At the r2SCAN shifted to the HSE06 gap level, As3Cd5ClO12 (P63/m, No. 176) shows a threshold energy for direct absorption of 1 per micrometer of 4.07 eV, a calculated onset energy in excess of the band gap Eg of 1.15 eV, a threshold energy for direct absorption of 10 per micrometer of 4.86 eV, a direct absorption coefficient at 589 nm of 0.00 per μm and an ideal solar cell efficiency for a 0.5 μm thick absorber with direct absorption only of 0.7 %.

At the r2SCAN+rVV10 shifted to the HSE06 gap level, AgCsS3Te (P21/c, No. 14) shows a threshold energy for direct absorption of 1 per micrometer of 2.99 eV, a calculated onset energy in excess of the band gap Eg of 0.20 eV, a threshold energy for direct absorption of 10 per micrometer of 3.28 eV, a direct absorption coefficient at 589 nm of 0.00 per μm and an ideal solar cell efficiency for a 0.5 μm thick absorber with direct absorption only of 4.7 %.

According to r2SCAN+rVV10 shifted to the HSE06 gap, C5H5F5O2Zn (P-1, No. 2) has a threshold energy for direct absorption of 1 per micrometer of 4.46 eV, a calculated onset energy in excess of the band gap Eg of 0.06 eV, a threshold energy for direct absorption of 10 per micrometer of 4.65 eV, a direct absorption coefficient at 589 nm of 0.00 per μm and an ideal solar cell efficiency for a 0.5 μm thick absorber with direct absorption only of 0.0 %.

According to r2SCAN+rVV10 shifted to the HSE06 gap, C14H16Ag2F6N6O8S2 (C2/m, No. 12) has a threshold energy for direct absorption of 1 per micrometer of 2.91 eV, a calculated onset energy in excess of the band gap Eg of 0.03 eV, a threshold energy for direct absorption of 10 per micrometer of 3.41 eV, a direct absorption coefficient at 589 nm of 0.00 per μm and an ideal solar cell efficiency for a 0.5 μm thick absorber with direct absorption only of 5.2 %.

At the r2SCAN shifted to the HSE06 gap with spin–orbit coupling level, CsLaMgI6 (cesium lanthanum magnesium iodide) (P312, No. 149) shows a threshold energy for direct absorption of 1 per micrometer of 3.94 eV, a calculated onset energy in excess of the band gap Eg of 0.09 eV, a threshold energy for direct absorption of 10 per micrometer of 4.27 eV, a direct absorption coefficient at 589 nm of 0.00 per μm and an ideal solar cell efficiency for a 0.5 μm thick absorber with direct absorption only of 0.1 %.

At the r2SCAN shifted to the HSE06 gap with spin–orbit coupling level, SrMg2I6 (strontium magnesium iodide) (C2/m, No. 12) shows a threshold energy for direct absorption of 1 per micrometer of 4.14 eV, a calculated onset energy in excess of the band gap Eg of 0.13 eV, a threshold energy for direct absorption of 10 per micrometer of 4.97 eV, a direct absorption coefficient at 589 nm of 0.00 per μm and an ideal solar cell efficiency for a 0.5 μm thick absorber with direct absorption only of 0.0 %.

According to r2SCAN+rVV10 shifted to the HSE06 gap, C11H18Cl2N4OZn (P-1, No. 2) has a threshold energy for direct absorption of 1 per micrometer of 5.65 eV, a calculated onset energy in excess of the band gap Eg of 0.08 eV, a threshold energy for direct absorption of 10 per micrometer of 5.79 eV, a direct absorption coefficient at 589 nm of 0.00 per μm and an ideal solar cell efficiency for a 0.5 μm thick absorber with direct absorption only of 0.0 %.

At the r2SCAN shifted to the HSE06 gap level, KTlHfF6 (P-31c) shows a threshold energy for direct absorption of 1 per micrometer of 6.06 eV, a calculated onset energy in excess of the band gap Eg of 0.02 eV, a threshold energy for direct absorption of 10 per micrometer of 6.58 eV, a direct absorption coefficient at 589 nm of 0.00 per μm and an ideal solar cell efficiency for a 0.5 μm thick absorber with direct absorption only of 0.0 %.